First-principles data

HfCo₃P₂ (C2/m, No. 12) by r²SCAN → DOS at EF with SOC 0.33 per eV per atom, cohesive energy including spin-orbit coupling 5.24 eV per atom
Pu2TiF8 (C2/m) by r2SCAN+U → magnitude of the spin contribution to the plutonium magnetic moment in the presence of SOC 4.37 μB, magnitude of the spin contribution to the titanium magnetic moment in the presence of SOC 1.10 μB
SmPdSn (Pnma) by r²SCAN (remark: metallic, and in good metals electrons carry most of the heat) → ratio of bulk modulus to shear modulus 2.41, longitudinal acoustic velocity 4.04 km/s, transverse sound velocity 2.09 km/s, average speed of sound 2.34 km/s, Debye temperature θD 245 K, minimum lattice thermal conductivity 0.57 W/(m K)
MoFe2 Laves phase (P63/mmc) by r²SCAN → 450 nm reflectance 62 %, 550 nm reflectance 61 %, 633 nm reflectance 62 %, 650 nm reflectance 62 %